Computed values

[DFT-r2SCAN] barium silicide Ba5Si3 [P4/ncc, tetragonal], neutral vacant silicon site (VSi) (next to 1 Si), supercell of 32 atoms: mean radial shift ⟨Δr⟩ of the defect's first neighbours (negative if inward) = -0.020 Å, maximum host-atom displacement = 0.297 Å
[DFT-PBE] double perovskite Ba2ZnMoO6, (110) facet, film thickness 11.6 Å: calculated direct gap Eg,dir = 1.966 eV